{"formula": "rhombohedral Pd2RbTe3", "sg": "R-3m, rhombohedral", "case": "wavelength: 248", "xc": "DFT-HSE06", "refractive index at 248 nm on HSE06's bands": 2.07, "birefringence at 248 nm on HSE06's bands": 0.526}
{"formula": "tetragonal Ga4GeSiTe2", "sg": "I-42m, tetragonal", "case": "wavelength: 248", "xc": "DFT-HSE06", "refractive index at 248 nm on HSE06's bands": 2.65, "birefringence at 248 nm on HSE06's bands": 0.037}